First-principles data

[r²SCAN+U] Mn2FeOF5 (P-421m): largest altermagnetic splitting = 0.41 eV, mean altermagnetic splitting = 0.083 eV, lead of the best altermagnetic order over the best other = 1.5 meV per magnetic atom
[r²SCAN] Sc6NiTe2 (P-62m): formation energy = -0.74 eV/atom